At the HSE06 ΔSCF on r2SCAN+rVV10 geometries level, an N atom (in BCl2H5HfN3; bonded to 2 H and Hf) of the adsorbed product of the step Hf-N-H* + BCl3 → Hf-N-BCl2* + HCl (earlier: HfCl4 binds at N-H and loses Cl as HCl, then NH3 replaces the grafted group's Cl with NH2, releasing HCl (three times)) on (0001) face of beta-Si₃N₄ bearing 6.0 NH₂ and 6.0 NH species per square nanometre (adsorbed at an areal density of 0.67/nm²) (remark: its lab check passed, but had no case like this; the product may have lower forms) shows a core-level N 1s binding energy (from the vacuum level of the adsorbate-free surface, calibrated to one measured line) of 400.83 eV and a core-level N 1s binding-energy shift (relative to the substrate's own line) of 0.39 eV.